Simulation summary

Task: estimate the r2SCAN + spin-orbit coupling result for CrRh₅P (chromium rhodium phosphide) (P4/mmm, #123).
Answer: orbital moments (spins along c, Cr) 0.015 μB and orbital moments (spins along a, Cr) 0.010 μB

Task: estimate the r2SCAN + spin-orbit coupling result for intermetallic FeNi₄Zn₅ (P4/mmm, #123).
Answer: orbital moments (spins along c, Fe) 0.062 μB and orbital moments (spins along a, Fe) 0.064 μB

Q: What does r2SCAN + spin-orbit coupling give for La₂CoIr₄As₃ (lanthanum cobalt iridium arsenide) (P4̄m2, #115)?
A: The orbital moments (spins along c, La) is -0.009 μB and the orbital moments (spins along a, La) is -0.004 μB.

Task: estimate the r2SCAN + spin-orbit coupling result for MoCoP (P-62m).
Answer: orbital moments (spins along a, Co) 0.015 μB

Task: estimate the r2SCAN + spin-orbit coupling result for AsCa₂FeO₆ (P4mm, #99).
Answer: orbital moments (spins along c, Fe) 0.014 μB and orbital moments (spins along a, Fe) 0.017 μB

Task: estimate the r2SCAN + spin-orbit coupling result for YScFe₄B₄ (yttrium scandium iron boride) (P4/mmm, #123).
Answer: orbital moments (spins along a, Y) -0.008 μB and orbital moments (spins along a, Fe) 0.039 μB

Q: What does r2SCAN + spin-orbit coupling give for Zr2Co2Zn (Immm)?
A: The orbital moments (spins along c, Zr) is -0.003 μB and the orbital moments (spins along c, Co) is 0.051 μB.

Task: estimate the r2SCAN + spin-orbit coupling result for Cs3SrMn2Br9 (P-3m1).
Answer: orbital moments (spins along c, Mn) 0.013 μB and orbital moments (spins along a, Mn) 0.013 μB

Q: What does r2SCAN + spin-orbit coupling give for intermetallic Mn₂Co₄GaAl (P4/mmm, #123)?
A: The orbital moments (spins along c, Co) is 0.013 μB, the orbital moments (spins along c, Ga) is 0.002 μB, the orbital moments (spins along a, Co) is 0.013 μB and the orbital moments (spins along a, Ga) is 0.002 μB.

Task: estimate the r2SCAN + spin-orbit coupling result for Fe2Rh3Pt3 (Pmmm).
Answer: orbital moments (spins along b, Fe) 0.064 μB and orbital moments (spins along a, Fe) 0.066 μB

Task: estimate the r2SCAN + spin-orbit coupling result for Sn₂VF₆ (tin vanadium fluoride) (C2/m, #12).
Answer: orbital moments (spins along [−0.39 0 1], V) -0.032 μB

Task: estimate the r2SCAN + spin-orbit coupling result for Rh2IrPt6 (P-1).
Answer: orbital moments (spins along [−0.15 1 −0.60], Rh) 0.026 μB, orbital moments (spins along [−0.15 1 −0.60], Ir) 0.081 μB, orbital moments (spins along [1 0.59 0.55], Rh) 0.034 μB and orbital moments (spins along [1 0.59 0.55], Ir) 0.063 μB

Q: What does r2SCAN + spin-orbit coupling give for intermetallic Mn₆RuPt (P4/mmm, #123)?
A: The orbital moments (spins along a, Pt) is 0.036 μB, the orbital moments (spins along b, Ru) is -0.007 μB and the orbital moments (spins along b, Pt) is 0.020 μB.

Q: What does r2SCAN + spin-orbit coupling give for In₂CrF₅ (indium chromium fluoride) (C2/m, #12)?
A: The orbital moments (spins along [0.09 1 −0.02], Cr) is -0.026 μB and the orbital moments (spins along [1 −0.22 0.23], Cr) is -0.026 μB.

Q: What does r2SCAN + spin-orbit coupling give for Na₃ScCr₂S₆ (sodium scandium chromium sulfide) (C2/m, #12)?
A: The orbital moments (spins along b, Cr) is -0.017 μB and the orbital moments (spins along a, Cr) is -0.017 μB.

Task: estimate the r2SCAN + spin-orbit coupling result for VFeNiSi (F-43m).
Answer: orbital moments (spins along b, Fe) 0.022 μB, orbital moments (spins along a, Fe) 0.020 μB and orbital moments (spins along a, Ni) 0.017 μB

Task: estimate the r2SCAN + spin-orbit coupling result for intermetallic CaHfNi₁₀ (Pmmm, #47).
Answer: orbital moments (spins along a, Hf) -0.011 μB and orbital moments (spins along b, Hf) -0.013 μB

Q: What does r2SCAN + spin-orbit coupling give for NiRh2Pt9 (P4/mmm)?
A: The orbital moments (spins along c, Ni) is 0.020 μB, the orbital moments (spins along c, Rh) is 0.041 μB, the orbital moments (spins along a, Ni) is -0.007 μB and the orbital moments (spins along a, Rh) is 0.039 μB.

Q: What does r2SCAN + spin-orbit coupling give for La₂ScVO₆ (lanthanum scandium vanadium oxide) (P2₁/c, #14)?
A: The orbital moments (spins along [1 0 −0.30], V) is -0.035 μB.

Q: What does r2SCAN + spin-orbit coupling give for ZrVSe₄ (zirconium vanadium selenide) (C2/m, #12)?
A: The orbital moments (spins along [1 0 0.04], V) is -0.036 μB and the orbital moments (spins along b, V) is -0.023 μB.

Q: What does r2SCAN + spin-orbit coupling give for intermetallic Mn₅Co₆Ru (Cmmm, #65)?
A: The orbital moments (spins along b, Ru) is 0.013 μB and the orbital moments (spins along c, Ru) is 0.009 μB.

Task: estimate the r2SCAN + spin-orbit coupling result for YMnFeB₂ (yttrium manganese iron boride) (I4̄m2, #119).
Answer: orbital moments (spins along c, Mn) 0.018 μB, orbital moments (spins along a, Mn) 0.008 μB and orbital moments (spins along a, Fe) 0.038 μB

Q: What does r2SCAN + spin-orbit coupling give for intermetallic Fe₂Pt₃Cu₂ (Cmmm, #65)?
A: The orbital moments (spins along a, Fe) is 0.068 μB, the orbital moments (spins along a, Cu) is -0.002 μB, the orbital moments (spins along b, Fe) is 0.069 μB and the orbital moments (spins along b, Cu) is -0.005 μB.

Q: What does r2SCAN + spin-orbit coupling give for hexagonal MnNiGe (P63/mmc)?
A: The orbital moments (spins along c, Mn) is 0.013 μB, the orbital moments (spins along c, Ge) is 0.000 μB, the orbital moments (spins along a, Mn) is 0.010 μB and the orbital moments (spins along a, Ge) is 0.002 μB.